Ti<sub>4</sub>N<sub>4</sub>SO (#8)
functional: PBEsol
remark: doubtful: the cell and its end members may not have kept one structure
energy of mixing from Ti2N2O and Ti2N2S in the Cmc21 structure: 3.214 meV/atom